Relaxed structures from a DFT study of interstitial O near the interface of amorphous HfO2 on amorphous InGaZnO4

They can include metastable forms and reference structures, such as a clean host or a free molecule. Learned potentials proposed many of the starting structures, and made any amorphous part.

A periodic cell (Ga20Hf40In20O161Zn20), relaxed in r2SCAN:
261
Lattice="11 0 0 0 11 0 0 0 26.3517" pbc="T T T"
O 6.038 8.417 0.128
Zn 6.436 4.896 0.193
O 8.144 3.78 0.349
In 1.719 9.326 0.252
O 5.145 0.121 0.466
O 4.408 5.668 0.467
Ga 0.816 4.335 0.723
O 3.426 8.249 0.662
In 9.537 2.169 0.948
Zn 5.189 2.062 1.019
O 10.396 5.64 0.954
O 0.202 8 1.117
O 7.631 9.804 1.53
Zn 6.966 7.604 1.692
In 4.786 9.593 1.815
O 0.711 10.328 1.84
In 1.828 1.074 1.934
O 7.062 5.559 1.925
In 9.691 9.569 1.873
Zn 7.229 0.632 2.029
O 0.609 2.84 1.971
O 1.838 5.352 1.986
O 3.587 2.182 2.204
Ga 8.931 5.528 2.236
In 3.633 6.606 2.234
O 8.798 7.496 2.325
O 6.509 2.394 2.468
Ga 0.628 6.767 2.453
O 9.214 0.881 2.663
O 9.162 3.748 2.832
O 5.31 7.81 2.83
O 3.157 10.469 2.826
Zn 2.921 3.804 2.928
Zn 6.186 4.204 3.07
O 1.965 7.838 3.113
O 5.812 10.858 3.386
O 4.461 4.896 3.511
Ga 1.576 9.621 3.585
Zn 4.218 0.966 3.701
O 10.463 5.997 3.685
In 0.054 3.906 3.841
Zn 8.098 2.451 3.892
O 10.35 9.332 3.942
O 1.205 0.642 4.099
In 9.14 7.633 4.544
In 10.177 0.418 4.611
O 1.956 4.015 4.612
O 7.653 6.074 4.648
In 5.784 7.244 4.796
Ga 6.817 10.428 4.832
O 3.658 6.853 4.969
O 7.304 8.714 4.979
O 6.726 3.342 5.058
O 8.144 0.737 5.231
O 10.226 2.63 5.243
O 3.723 1.745 5.392
O 2.043 9.454 5.445
In 3.613 4.843 5.579
Ga 7.237 4.863 5.954
In 2.003 0.651 6.093
Zn 5.396 2.2 6.087
Ga 2.985 8.042 6.143
O 5.96 0.126 6.33
O 5.598 5.63 6.363
O 9.913 7.559 6.513
O 10.947 10.772 6.511
O 4.755 8.501 6.715
Zn 0.384 8.833 6.791
Ga 10.635 3.079 6.976
Ga 7.719 1.008 7.096
O 8.331 4.919 7.436
O 1.825 7.467 7.435
O 0.066 4.798 7.451
Ga 4.866 10.175 7.471
O 0.993 1.941 7.636
O 3.252 4.501 7.602
Ga 9.753 6.13 7.608
O 6.449 2.28 7.711
O 3.126 10.741 7.709
O 9.18 2.192 7.785
Zn 5.529 6.998 7.753
Zn 1.731 5.641 8.12
O 8.441 10.621 8.075
In 10.386 0.418 8.454
O 7.185 7.286 8.692
In 7.792 3.482 8.942
O 0.581 9.564 8.853
O 5.734 10.429 9.048
Zn 2.024 2.289 9.182
Ga 4.19 4.542 9.275
O 4.498 6.449 9.278
In 7.548 9.207 9.26
Ga 2.369 10.008 9.259
Zn 5.494 1.404 9.449
O 10.252 6.7 9.351
O 3.933 2.683 9.563
O 6.088 4.484 10.026
O 3.634 8.911 10
O 2.393 5.403 10.129
Ga 10.887 8.361 10.088
O 2.158 0.474 10.3
O 7.171 1.965 10.282
O 10.089 0.951 10.424
O 9.019 3.98 10.598
In 6.326 6.6 10.562
Ga 3.146 7.15 10.554
O 9.258 9.061 10.611
Ga 9.63 5.704 10.792
O 1.338 2.762 10.964
O 1.387 7.911 11.078
O 6.475 8.778 11.091
Ga 4.909 9.85 11.102
O 5.065 0.674 11.322
In 8.303 0.644 11.359
Zn 0.649 0.613 11.566
In 3.392 1.839 11.585
O 8.178 6.443 11.626
Zn 6.756 3.335 11.71
Ga 1.704 4.417 11.654
O 10.998 5.221 11.916
O 4.542 6.75 11.893
O 3.495 3.915 12.153
In 9.866 3.222 12.44
In 8.569 8.447 12.557
O 0.273 9.944 12.555
O 4.213 9.409 12.775
O 7.928 2.162 12.885
Ga 4.466 5.224 12.89
Ga 1.052 8.322 12.964
O 8.049 10.498 13.023
O 6.19 4.526 13.149
O 10.775 1.55 13.201
O 2.641 1.003 13.327
O 2.008 6.682 13.44
O 10.382 7.484 13.366
Zn 5.503 8.239 13.468
O 1.171 3.912 13.592
Zn 7.762 5.789 13.716
O 7.204 7.618 13.845
O 9.384 4.594 13.982
Zn 10.278 10.708 13.952
Hf 0.217 5.72 14.128
Zn 3.278 10.311 14.152
Hf 1.43 2.116 14.46
Hf 7.421 0.958 14.612
O 4.259 5.505 14.72
O 1.847 8.847 14.732
O 5.656 2.248 15.053
Hf 2.988 7.123 15.26
O 4.707 8.206 15.311
Hf 5.674 4.225 15.393
O 8.969 10.865 15.378
O 0.676 0.305 15.508
O 8.433 2.345 15.704
O 7.345 5.194 15.679
O 6.09 10.82 15.711
O 2.883 2.61 15.836
O 1.647 5.644 15.822
O 0.09 2.785 15.921
O 10.197 6.004 15.913
O 3.351 10.721 16.055
Hf 9.195 4.251 16.188
Hf 4.527 1.252 16.507
Hf 10.004 1.143 16.557
Hf 1.31 9.724 16.703
Hf 5.845 9.026 16.757
O 7.523 8.036 16.902
O 2.408 7.84 17.128
O 10.812 8.245 17.118
O 5.383 4.265 17.329
Hf 0.608 6.4 17.442
Hf 1.77 3.339 17.47
O 10.893 4.326 17.645
O 10.485 10.586 17.806
O 5.1 7.387 17.898
O 5.855 1.454 18.02
O 8.312 4.594 17.954
Hf 6.752 6.086 18.13
Hf 9.042 8.736 18.113
O 9.33 1.967 18.276
O 3.475 2.262 18.251
O 2.254 10.242 18.342
O 2.123 5.126 18.548
O 5.108 9.905 18.508
O 7.961 10.384 18.537
O 1.032 1.958 18.641
Hf 3.556 8.481 18.998
Hf 5.219 3.199 19.138
O 8.127 7.165 19.171
Hf 9.832 3.765 19.291
O 10.604 6.112 19.313
Hf 9.671 0.404 19.617
Hf 6.315 0.238 19.726
Hf 2.568 0.822 19.659
O 5.865 5.27 19.697
O 1.676 7.751 19.676
O 9.979 8.899 19.962
O 6.851 2.485 20.136
O 4.564 1.258 20.358
Hf 1.397 5.744 20.369
O 8.645 4.77 20.531
O 0.514 0.146 20.597
O 4.278 7.579 20.645
O 3.008 9.909 20.6
O 9.713 2.174 20.716
O 0.431 4.015 20.715
O 4.171 3.82 20.777
O 8.113 0.142 20.902
Hf 9.272 6.695 20.89
Hf 0.802 9.101 21.018
O 2.274 1.975 21.357
O 5.981 9.912 21.43
Hf 4.691 5.716 21.583
Hf 7.516 3.544 21.703
O 0.184 7.012 21.745
Hf 0.384 2.2 21.841
O 7.884 7.796 21.836
O 2.567 5.924 21.983
Hf 4.184 9.221 22.247
Hf 4.115 2.319 22.304
O 6.521 5.195 22.304
Hf 7.893 9.732 22.357
O 2.087 8.691 22.59
O 10.075 9.521 22.558
O 4.011 0.221 22.838
O 6.159 2.37 22.837
O 9.002 5.669 22.822
O 5.067 7.378 23.092
O 8.752 2.878 23.15
O 4.157 4.268 23.194
O 0.597 0.807 23.437
Hf 1.56 6.966 23.44
O 0.458 3.398 23.471
Hf 7.277 6.696 23.59
O 8.515 0.107 23.947
O 7.259 8.743 24.105
Hf 9.794 4.437 24.22
O 3.244 2.131 24.291
Hf 7.354 1.841 24.447
Hf 10.406 10.393 24.354
O 6.1 0.237 24.54
O 3.947 9.262 24.509
O 0.142 6.02 24.601
O 2.959 6.316 24.72
Hf 4.098 0.239 24.872
O 5.92 5.871 24.919
O 0.62 8.637 24.874
Hf 1.166 2.054 25.003
Hf 3.927 4.31 25.148
O 8.538 6.364 25.234
O 8.165 3.609 25.265
Hf 4.585 7.419 25.304
O 5.481 3.11 25.779
Hf 7.267 9.991 25.789
O 10.754 0.815 25.896
O 10.683 3.373 25.871
Hf 10.169 7.275 25.86
O 9.293 9.25 25.88
O 2.201 3.667 26.019
O 2.345 0.388 26.096
O 7.863 1.048 26.348

A periodic cell (Ga20Hf40In20O161Zn20), relaxed in r2SCAN:
261
Lattice="11 0 0 0 11 0 0 0 26.3517" pbc="T T T"
O 7.838 0.977 0.043
Zn 6.577 5.362 0.125
O 6.056 8.31 0.129
In 1.771 9.323 0.175
O 5.245 10.994 0.448
O 4.507 5.452 0.514
Ga 0.912 4.315 0.721
O 3.445 8.193 0.655
In 9.588 2.091 0.911
O 10.44 5.598 0.936
Zn 5.246 1.971 1.018
O 0.281 7.953 1.085
O 7.646 9.722 1.569
Zn 7.071 7.671 1.753
In 4.808 9.532 1.814
O 0.783 10.281 1.813
In 1.9 1.034 1.906
O 7.224 5.51 1.883
In 9.746 9.568 1.853
Zn 7.267 0.568 2.043
O 0.739 2.817 1.972
O 1.909 5.335 1.975
O 3.672 2.127 2.222
In 3.7 6.55 2.195
Ga 9.053 5.495 2.276
O 8.906 7.478 2.327
O 6.622 2.4 2.355
Ga 0.694 6.744 2.441
O 9.277 0.802 2.63
O 9.249 3.647 2.713
O 5.368 7.749 2.819
O 3.204 10.424 2.834
Zn 3.003 3.759 2.918
Zn 6.222 4.179 2.95
O 2.022 7.794 3.13
O 5.854 10.847 3.39
O 4.538 4.871 3.505
Ga 1.612 9.579 3.573
Zn 4.237 0.905 3.73
O 10.519 5.919 3.658
In 0.136 3.827 3.808
Zn 8.152 2.437 3.856
O 10.422 9.301 3.93
O 1.248 0.621 4.088
In 9.198 7.613 4.537
In 10.223 0.384 4.603
O 2.028 3.981 4.595
O 7.722 6.031 4.615
In 5.83 7.196 4.793
Ga 6.861 10.395 4.829
O 7.347 8.675 4.949
O 6.786 3.293 5.027
O 3.711 6.819 4.977
O 8.191 0.705 5.212
O 10.246 2.616 5.222
O 3.763 1.713 5.406
O 2.088 9.43 5.438
In 3.67 4.811 5.575
Ga 7.294 4.817 5.92
In 2.038 0.62 6.09
Zn 5.448 2.171 6.069
Ga 3.03 8.017 6.137
O 6.006 0.095 6.325
O 5.662 5.594 6.35
O 9.961 7.53 6.497
O 10.985 10.746 6.504
O 4.8 8.477 6.713
Zn 0.43 8.809 6.789
Ga 10.663 3.058 6.962
Ga 7.758 0.984 7.083
O 0.104 4.775 7.437
O 8.369 4.893 7.418
O 1.865 7.447 7.427
Ga 4.903 10.152 7.469
O 1.023 1.921 7.622
O 3.294 4.487 7.596
Ga 9.79 6.104 7.598
O 6.488 2.258 7.701
Zn 5.571 6.964 7.745
O 3.161 10.718 7.707
O 9.212 2.17 7.773
Zn 1.768 5.621 8.109
O 8.477 10.592 8.055
In 10.415 0.396 8.449
O 7.215 7.274 8.697
O 0.61 9.543 8.845
In 7.82 3.464 8.936
O 5.767 10.419 9.045
Zn 2.049 2.275 9.171
Ga 4.221 4.527 9.273
O 4.525 6.435 9.269
O 10.277 6.684 9.338
In 7.576 9.198 9.263
Ga 2.396 9.995 9.258
Zn 5.519 1.39 9.446
O 3.957 2.668 9.56
O 6.114 4.471 10.018
O 3.662 8.9 9.997
O 2.41 5.398 10.118
Ga 10.911 8.343 10.083
O 2.171 0.462 10.294
O 7.193 1.954 10.286
O 10.105 0.928 10.416
Ga 3.164 7.141 10.545
O 9.046 3.969 10.586
In 6.343 6.594 10.562
O 9.284 9.041 10.61
Ga 9.645 5.696 10.782
O 1.358 2.752 10.949
O 1.408 7.91 11.082
O 6.501 8.778 11.095
Ga 4.929 9.84 11.109
O 5.08 0.666 11.317
In 8.327 0.643 11.377
Zn 0.663 0.601 11.565
In 3.405 1.829 11.582
Ga 1.714 4.407 11.641
O 8.194 6.432 11.621
Zn 6.76 3.324 11.71
O 0.013 5.221 11.909
O 4.553 6.747 11.884
O 3.507 3.912 12.14
In 9.877 3.227 12.443
In 8.586 8.442 12.558
O 0.284 9.949 12.575
O 4.223 9.407 12.778
O 7.94 2.164 12.897
Ga 4.468 5.225 12.885
Ga 1.059 8.325 12.97
O 8.107 10.5 13.049
O 6.192 4.527 13.138
O 10.786 1.55 13.19
O 2.652 0.998 13.328
O 10.393 7.479 13.361
O 2.012 6.689 13.457
Zn 5.509 8.237 13.479
O 1.184 3.911 13.577
Zn 7.767 5.784 13.697
O 7.211 7.614 13.834
O 9.391 4.597 13.979
Zn 10.271 10.723 13.963
Hf 0.225 5.715 14.128
Zn 3.291 10.307 14.165
Hf 1.436 2.116 14.454
Hf 7.447 0.978 14.644
O 4.257 5.516 14.712
O 1.843 8.853 14.746
O 5.674 2.268 15.056
Hf 2.98 7.12 15.275
O 4.69 8.218 15.307
Hf 5.675 4.243 15.389
O 8.999 10.91 15.419
O 0.682 0.325 15.536
O 8.447 2.369 15.746
O 7.344 5.213 15.659
O 6.105 10.84 15.716
O 2.89 2.635 15.816
O 1.639 5.63 15.839
O 0.103 2.821 15.904
O 10.194 6.026 15.904
O 3.381 10.73 16.062
Hf 9.179 4.285 16.195
Hf 4.522 1.285 16.503
Hf 10.036 1.188 16.612
Hf 1.271 9.715 16.703
Hf 5.799 9.062 16.764
O 7.484 8.086 16.917
O 2.371 7.838 17.133
O 10.777 8.261 17.131
O 5.376 4.289 17.322
Hf 1.749 3.37 17.438
Hf 0.579 6.409 17.454
O 10.851 4.335 17.654
O 10.426 10.598 17.848
O 5.054 7.411 17.887
O 5.83 1.477 18.026
O 8.28 4.641 17.959
Hf 6.715 6.126 18.141
Hf 9.01 8.773 18.13
O 3.45 2.305 18.238
O 9.312 2.006 18.332
O 2.218 10.233 18.33
O 1.008 1.913 18.517
O 2.083 5.154 18.546
O 5.069 9.924 18.526
O 7.923 10.416 18.587
Hf 3.51 8.489 18.998
Hf 5.194 3.232 19.134
O 8.088 7.193 19.181
Hf 9.769 3.829 19.319
O 10.558 6.108 19.326
Hf 2.521 0.842 19.611
Hf 6.263 0.253 19.749
Hf 9.589 0.448 19.655
O 5.813 5.309 19.689
O 1.623 7.764 19.678
O 9.943 8.867 19.981
O 6.808 2.519 20.156
O 4.514 1.284 20.334
Hf 1.366 5.757 20.378
O 0.433 0.177 20.588
O 8.589 4.811 20.574
O 4.218 7.581 20.626
O 2.937 9.938 20.603
O 4.099 3.866 20.743
O 0.416 4.005 20.671
O 9.595 2.246 20.821
Hf 9.239 6.738 20.908
O 8.055 0.172 20.952
Hf 0.752 9.12 21.029
O 2.217 1.989 21.283
O 5.931 9.921 21.426
Hf 4.654 5.737 21.565
Hf 0.344 2.218 21.838
Hf 7.503 3.521 21.759
O 0.157 7.013 21.756
O 7.833 7.822 21.848
O 2.53 5.923 22
Hf 4.053 2.352 22.245
O 6.49 5.202 22.279
Hf 4.119 9.28 22.254
Hf 7.818 9.772 22.412
O 2.043 8.695 22.6
O 10.021 9.511 22.555
O 4.018 0.263 22.825
O 6.094 2.358 22.813
O 8.981 5.692 22.878
O 4.995 7.455 23.056
O 4.147 4.285 23.192
O 0.504 0.805 23.413
O 8.547 2.987 23.423
O 0.316 3.401 23.464
Hf 1.527 6.963 23.456
Hf 7.269 6.689 23.556
O 8.491 0.085 23.998
O 3 2.111 24.064
O 7.252 8.69 24.14
Hf 10.352 10.388 24.349
Hf 9.711 4.445 24.366
O 6.115 0.132 24.46
O 3.911 9.357 24.535
Hf 7.148 1.885 24.582
O 0.1 6.027 24.614
O 5.811 5.909 24.813
O 2.946 6.345 24.767
Hf 4.126 0.435 24.85
O 0.594 8.619 24.872
Hf 1.142 2.051 24.956
Hf 3.982 4.302 25.153
Hf 4.551 7.529 25.206
O 8.476 6.263 25.308
O 5.065 2.462 25.501
O 7.145 3.6 25.776
Hf 7.228 9.96 25.803
O 10.761 0.773 25.912
O 10.795 3.36 25.901
Hf 10.152 7.267 25.894
O 9.279 9.209 25.917
O 8.576 3.6 25.985
O 2.269 3.658 25.976
O 2.389 0.43 26.099

A periodic cell (Ga20Hf40In20O161Zn20, charge +1, net moment 1 μB), relaxed in r2SCAN:
261
Lattice="11 0 0 0 11 0 0 0 26.3517" pbc="T T T"
O 7.887 1.126 0.003
O 6.042 8.423 0.131
O 7.992 3.956 0.215
Zn 6.265 4.927 0.286
In 1.723 9.327 0.259
O 5.162 0.122 0.469
O 4.41 5.689 0.495
Ga 0.777 4.336 0.714
O 3.425 8.244 0.674
O 10.375 5.639 0.929
Zn 5.186 2.051 1.044
In 9.574 2.114 0.979
O 0.187 7.999 1.125
O 7.645 9.816 1.516
Zn 6.967 7.628 1.699
In 4.784 9.595 1.817
O 0.718 10.321 1.847
In 1.843 1.06 1.948
O 7.046 5.527 1.934
In 9.698 9.565 1.878
O 0.625 2.827 1.955
O 1.831 5.353 1.963
Zn 7.23 0.626 2.052
O 3.591 2.171 2.225
Ga 8.937 5.524 2.239
In 3.617 6.623 2.296
O 8.778 7.479 2.324
Ga 0.618 6.756 2.447
O 6.542 2.395 2.456
O 9.227 0.841 2.677
O 9.168 3.696 2.717
O 5.323 7.808 2.832
O 3.157 10.456 2.839
Zn 2.913 3.802 2.916
Zn 6.178 4.163 3.138
O 1.943 7.827 3.123
O 5.814 10.851 3.387
O 4.453 4.885 3.506
Ga 1.567 9.614 3.595
Zn 4.215 0.949 3.725
O 10.434 5.956 3.651
In 0.053 3.876 3.821
Zn 8.133 2.445 3.915
O 10.353 9.307 3.94
O 1.196 0.645 4.106
In 10.174 0.389 4.632
O 1.945 4.021 4.594
O 7.655 6.05 4.622
In 9.136 7.62 4.553
In 5.785 7.246 4.809
Ga 6.814 10.42 4.84
O 3.654 6.848 4.94
O 7.309 8.706 4.972
O 6.734 3.338 5.051
O 8.143 0.725 5.234
O 10.17 2.644 5.22
O 3.716 1.755 5.396
O 2.048 9.452 5.441
In 3.601 4.839 5.578
Ga 7.238 4.86 5.957
In 2.005 0.642 6.103
Zn 5.386 2.191 6.105
Ga 2.984 8.032 6.131
O 5.95 0.118 6.328
O 5.598 5.634 6.348
O 9.915 7.543 6.507
O 10.95 10.756 6.516
O 4.758 8.485 6.699
Zn 0.386 8.816 6.81
Ga 10.618 3.075 6.965
Ga 7.717 0.996 7.105
O 0.063 4.789 7.437
O 8.331 4.909 7.433
O 1.826 7.449 7.416
Ga 4.865 10.157 7.473
O 0.986 1.941 7.617
O 3.254 4.498 7.595
Ga 9.753 6.12 7.613
O 6.452 2.277 7.706
O 3.126 10.724 7.707
O 9.177 2.18 7.781
Zn 5.527 6.988 7.76
Zn 1.726 5.629 8.124
O 8.444 10.605 8.067
In 10.384 0.409 8.46
O 7.187 7.277 8.69
O 0.581 9.55 8.848
In 7.792 3.475 8.948
O 5.74 10.421 9.041
Zn 2.013 2.283 9.174
Ga 4.187 4.532 9.278
O 4.498 6.438 9.278
O 10.257 6.692 9.349
In 7.55 9.198 9.264
Ga 2.368 9.999 9.263
Zn 5.489 1.394 9.45
O 3.926 2.673 9.551
O 6.088 4.474 10.027
O 3.639 8.903 9.993
O 2.389 5.398 10.121
Ga 10.887 8.354 10.094
O 2.147 0.471 10.29
O 7.167 1.955 10.281
O 10.085 0.947 10.425
O 9.024 3.974 10.593
In 6.327 6.592 10.564
Ga 3.146 7.143 10.555
O 9.259 9.055 10.611
Ga 9.632 5.698 10.793
O 1.336 2.756 10.959
O 1.391 7.911 11.078
O 6.476 8.772 11.092
Ga 4.908 9.84 11.105
O 5.057 0.665 11.316
In 8.299 0.638 11.362
Zn 0.645 0.612 11.568
In 3.386 1.833 11.577
Ga 1.704 4.409 11.649
O 8.179 6.438 11.625
Zn 6.747 3.326 11.712
O 0 5.215 11.916
O 4.543 6.744 11.891
O 3.5 3.912 12.136
In 9.862 3.218 12.439
In 8.573 8.443 12.56
O 0.275 9.944 12.557
O 4.211 9.399 12.777
O 7.925 2.159 12.885
Ga 4.465 5.218 12.889
Ga 1.056 8.324 12.965
O 8.059 10.496 13.03
O 10.775 1.551 13.205
O 6.19 4.522 13.152
O 2.643 1.001 13.326
O 2.013 6.685 13.44
O 10.388 7.482 13.361
Zn 5.506 8.233 13.464
O 1.183 3.912 13.59
Zn 7.764 5.786 13.711
O 7.207 7.615 13.846
O 9.388 4.592 13.982
Zn 10.273 10.706 13.951
Hf 0.223 5.719 14.121
Zn 3.28 10.312 14.151
Hf 1.434 2.116 14.457
Hf 7.426 0.961 14.615
O 4.259 5.503 14.719
O 1.85 8.848 14.736
O 5.662 2.25 15.061
Hf 2.993 7.124 15.257
O 4.713 8.204 15.311
Hf 5.679 4.228 15.39
O 8.971 10.865 15.386
O 0.678 0.305 15.512
O 8.442 2.348 15.704
O 7.349 5.201 15.682
O 6.093 10.825 15.719
O 2.889 2.604 15.839
O 1.655 5.645 15.822
O 0.101 2.784 15.927
O 10.204 6.01 15.908
O 3.357 10.718 16.058
Hf 9.199 4.256 16.182
Hf 4.532 1.251 16.51
Hf 10.009 1.145 16.557
Hf 1.321 9.727 16.701
Hf 5.846 9.03 16.751
O 7.528 8.046 16.905
O 2.414 7.843 17.132
O 10.817 8.253 17.12
O 5.392 4.279 17.331
Hf 0.612 6.404 17.43
Hf 1.776 3.342 17.466
O 10.901 4.333 17.64
O 10.487 10.594 17.821
O 5.104 7.398 17.902
O 5.866 1.465 18.028
O 8.321 4.603 17.952
Hf 6.758 6.095 18.117
Hf 9.049 8.749 18.109
O 9.338 1.98 18.278
O 3.483 2.264 18.254
O 2.258 10.249 18.349
O 2.132 5.127 18.547
O 5.114 9.918 18.51
O 7.97 10.397 18.551
O 1.039 1.976 18.661
Hf 3.563 8.49 18.994
Hf 5.229 3.212 19.133
O 8.134 7.173 19.165
Hf 9.839 3.78 19.283
O 10.618 6.112 19.312
Hf 9.67 0.426 19.618
Hf 6.319 0.246 19.721
Hf 2.571 0.834 19.658
O 5.867 5.288 19.696
O 1.689 7.757 19.685
O 9.984 8.875 19.972
O 6.856 2.504 20.151
O 4.571 1.265 20.367
Hf 1.41 5.745 20.361
O 8.646 4.787 20.518
O 0.508 0.155 20.605
O 4.291 7.596 20.649
O 3.011 9.919 20.608
O 9.704 2.198 20.725
O 0.435 4.026 20.731
O 4.169 3.828 20.766
O 8.119 0.151 20.915
Hf 9.283 6.712 20.869
Hf 0.81 9.108 21.012
O 2.279 1.976 21.373
O 5.988 9.915 21.436
Hf 4.708 5.719 21.558
Hf 7.555 3.55 21.705
Hf 0.386 2.218 21.842
O 0.194 7.012 21.753
O 7.887 7.79 21.844
O 2.584 5.931 21.978
Hf 4.192 9.228 22.239
Hf 4.129 2.321 22.29
O 6.527 5.189 22.307
Hf 7.897 9.726 22.348
O 2.092 8.7 22.596
O 10.079 9.514 22.563
O 4.024 0.234 22.848
O 9.001 5.649 22.803
O 6.184 2.382 22.853
O 5.07 7.375 23.099
O 8.791 2.864 23.175
O 4.163 4.264 23.177
O 0.595 0.814 23.444
Hf 1.575 6.968 23.418
O 0.468 3.408 23.491
Hf 7.269 6.696 23.584
O 8.522 0.094 23.955
O 7.241 8.753 24.106
Hf 9.812 4.474 24.199
O 3.25 2.153 24.307
Hf 10.424 10.378 24.348
Hf 7.401 1.815 24.414
O 3.957 9.274 24.514
O 6.112 0.264 24.556
O 0.162 6.023 24.598
O 2.964 6.31 24.733
Hf 4.102 0.251 24.875
O 5.917 5.886 24.947
O 0.631 8.642 24.881
Hf 1.151 2.043 25.011
Hf 3.864 4.309 25.108
O 8.07 3.709 25.215
O 8.559 6.393 25.194
Hf 4.584 7.438 25.297
Hf 10.178 7.288 25.847
Hf 7.27 9.99 25.785
O 10.769 0.789 25.911
O 5.404 3.197 25.869
O 10.591 3.35 25.888
O 9.294 9.253 25.873
O 2.136 3.687 25.989
O 2.356 0.39 26.1
